DFT results

| Crystal | Symmetry | System | Theory | Remark | Formation energy [eV per atom] |
|---|---|---|---|---|---|
| Ag2In | P63/mmc | - | RPBE | doubtful: it includes the strain energy of another functional's geometry | 0.0 |
| HfTaAlC | No. 164 | ordering with P-3m1 symmetry, 17% of pairs unlike | GGA-PBEsol | doubtful: it includes the strain energy of another functional's geometry | -0.7 |
| Fe3Co2Mn | No. 164 | - | vdW-DF2 | doubtful: it includes the strain energy of another functional's geometry | 0.0 |
| Y2Ni2BiSb | No. 160 | - | PET-OMat-S (machine-learned potential) | - | -0.8 |
| Fe3In | No. 221 | - | rSCAN | - | 0.1 |
| InGa5Sb2As4 | Pm | - | PET-OMAD-S (machine-learned potential) | - | -0.2 |
| TaNbSi2C4 | P3m1 | P3m1 order with 30% unlike pairs | LDA | doubtful: it includes the strain energy of another functional's geometry | 0.1 |
| Sr2NbSnO6 | No. 83 | - | GGA-PBEsol | - | -2.6 |
| ordered Zr0.5Ti0.5N | No. 123 | - | LAK | doubtful: it includes the strain energy of another functional's geometry | -1.7 |
| HgGaS2Cl | No. 10 | - | MACE-MPA-0 (machine-learned potential) | - | -0.4 |
| AuNi3Sn4 | No. 51 | - | PET-OMat-S (machine-learned potential) | - | -0.2 |
| Janus SnSSe | No. 156 | - | PET-OMat-S+D3(BJ) (machine-learned potential) | - | -0.4 |